DFT results

Y$_6$S$_3$Te$_5$Se in #8 | LDA (remark: doubtful: it includes the strain energy of another functional's geometry) | energy of mixing from Y2SSe2 and Y2STe2 in the R3m structure: 10.86 meV/atom